| Formula | Space group | Functional | Remark | Energy of mixing from Sr3SeTe2 and Ba3SeTe2 in the Immm structure [meV/atom] |
|---|---|---|---|---|
| Ba3Sr3Se2Te4 | No. 5 | r²SCAN+D3(BJ) | doubtful: it includes the strain energy of another functional's geometry | 14.76 |